Computed values

* PuAgFrSe3 in Cmcm: r2SCAN+rVV10 barycentre of the filled part of the Se 4p band referenced to the valence band edge Ev -2.09 eV
* La3NaGeS7 in P6_3: r2SCAN meta-GGA energy spacing of the two uppermost valence bands 0.00 eV